First-principles data

compound & case & theory & remark & C_Q (e²qQ/h) of ¹⁷O [MHz] & EFG asymmetry parameter η \\
\hline
amorphous InGaZnO4 (cooled at 3 K/ps) & O atom (neighbours Ga at 1.88 Å (which has 4 O), Ga at 1.89 Å (3 O), Ga at 1.92 Å (4 O); 3.01 Å from the defect) at an O vacancy (charge 0; the missing O was bonded to 1 In and 2 Ga; nearest metals Ga at 1.7 Å, In at 1.9 Å, Ga at 2.4 Å, In at 3.3 Å and Ga at 3.4 Å) & LAK on r²SCAN geometries & such values missed their lab check; a learned potential made the glass & 4.73 & 0.64 \\